reactant complex of the gas-phase oxygen transfer MoO3 + CO → MoO2 + CO2, S = 0 | ωB97M-V//ωB97X-D3(BJ) (remark: not checked against measurements) | ΔH(298 K) relative to separated reactants -122.4 kJ/mol
amorphous InGaZnO4 with a low mass density of 5.24 g cm⁻³, Ga atom (bonded to 4 O; 3.62 Å from the defect) at interstitial H (charge -1; as H on metal; nearest metals Ga at 1.5 Å, Zn at 2.7 Å, Ga at 2.8 Å, Ga at 3.0 Å and In at 3.0 Å) | LAK on r2SCAN geometries (remark: such values missed their lab check; a learned potential made the glass; usually not the lowest form at this charge) | ⁷¹Ga quadrupole coupling constant (C_Q) 20.4 MHz
AlH3(N(CH3)3)(ads) → AlH3(ads) + N(CH3)3(ads) on IrAl(110) (Al/Ir-terminated) | r2SCAN+rVV10//rev-vdW-DF2 (remark: the same calculation in rev-vdW-DF2 missed its lab check; it probably has a faster way to split) | energy barrier for the surface reaction from the adsorbed initial state 1.00 eV | transition-state energy relative to the gas-phase reactant -3.23 eV
bare GaN(000-1)-2×2 surface with Ga adatoms, reaction N2H4(g) → NH2* + NH2* (dissociative adsorption; NH2 goes to the N rest atom and NH2 to the Ga adatom) at an adatom and the nearest rest atom (bare Ga and bare N), periodic surface cell, 1.05 nm² | r2SCAN+rVV10 (remark: this method missed its lab check on barriers) | ΔE‡ (from the adsorbed state) 1.28 eV | relative energy of the transition state (zero = separated reactants) -0.60 eV | reverse activation energy 2.37 eV